{"compound": "HfScN₂ (112̄0)", "space_group": "R3̄m, #166", "system": "thickness t = 7.9 Å", "method": "HSE12s", "remark": "doubtful: it includes the strain energy of another functional's geometry", "surface energy σ [J m-2]": 3.2}
{"compound": "Au₂CaSi₂ (100)", "space_group": "I4/mmm, #139", "system": "thickness t = 8.6 Å", "method": "HSE12+SOC", "remark": "doubtful: it includes the strain energy of another functional's geometry", "surface energy σ [J m-2]": 1.0}